First-principles data

Compound & Case & Theory & Remark & Molybdenum 3d5/2 electron binding energy below the Fermi level after calibration against a single experimental peak [eV] & Mo 3d5/2 BE shift from the substrate signal [eV] & Initial-state term of ΔE$_{B}$(Mo 3d5/2) relative to the substrate line [eV] & Relaxation contribution to the Mo 3d5/2 chemical shift with respect to the substrate peak [eV] \\
\hline
bare Mo(110) surface & surface Mo atom (bonded to 10 Mo, and to Cl of the adsorbate; level with the adsorbate-free surface's top heavy atom; one of 3 alike) beside the adsorbed product of the step SiH2Cl* → SiH2* + Cl* (earlier: SiH2Cl2 dissociates at its bond to Cl), coverage 0.89 per nm² & r²SCAN ΔSCF on r²SCAN+rVV10 geometries & its lab check passed, but had no case like this; the product may have lower forms & 227.77 & -0.12 & 0.02 & -0.14 \\